| crystal | system | theory | remark | distance of closest approach at 1 eV [Å] | distance of closest approach at 3 eV [Å] | distance of closest approach at 10 eV [Å] | distance of closest approach at 30 eV [Å] | distance of closest approach at 100 eV [Å] | distance of closest approach at 300 eV [Å] |
|---|---|---|---|---|---|---|---|---|---|
| isolated system of one neutral boron atom and one neutral nitrogen atom | lowest-energy state found, zero impact parameter, as a function of c.m. collision energy | scalar-relativistic PBE0 | not checked against measurements | 0.974 | 0.938 | 0.853 | 0.723 | 0.520 | 0.3308 |